Computed values

compound	symmetry	system	theory	result
PdAu12Ag3	P4/mmm, no. 123	neutral gold antisite on the silver site (Au_Ag) (site 2 of 2), supercell size: 32 atoms	DFT (PBEsol)	DOS within ~0.4 eV of E_F 0.315 states/eV per atom
RuCo5Cu2	Immm, no. 71	-	DFT (r2SCAN)	DOS within ~0.4 eV of E_F 0.778 states/eV per atom; spin polarisation near the Fermi level -52.27 %; maximum site-projected spin moment 1.968 μ_B
Hf2TiPd2Ni2Sb4	P1, no. 1	silver atom occupying a nickel lattice site (Ag_Ni) (site 1 of 2), 1 of 6 replaced	DFT (PBEsol)	DOS within ~0.4 eV of E_F 0.432 states/eV per atom
ZrNi5Si	P4/mmm, no. 123	neutral native silicon interstitial (Si_i), supercell size: 28 atoms	DFT (LDA)	DOS within ~0.4 eV of E_F 0.455 states/eV per atom
SrAu2ZnGa	I-4m2	neutral Sr interstitial, 25-atom cell	r²SCAN+SOC	DOS within ~0.4 eV of E_F 0.367 states/eV per atom
Pd3AuBi2Sb6	R-3, no. 148	tin atom occupying a bismuth lattice site (Sn_Bi), 1 of 8 replaced	hybrid DFT (HSE06)	DOS within ~0.4 eV of E_F 0.344 states/eV per atom
FeCoNi	Imm2, no. 44	platinum atom occupying a nickel lattice site (Pt_Ni), 1 of 9 replaced	DFT (PBEsol)	DOS within ~0.4 eV of E_F 1.171 states/eV per atom; spin polarisation near the Fermi level -47.79 %; total spin moment m_s of the cell 43.19 μ_B; maximum site-projected spin moment 2.588 μ_B
Sc2AgSi2	P4/mbm, no. 127	-	BEEF-vdW	DOS within ~0.4 eV of E_F 0.493 states/eV per atom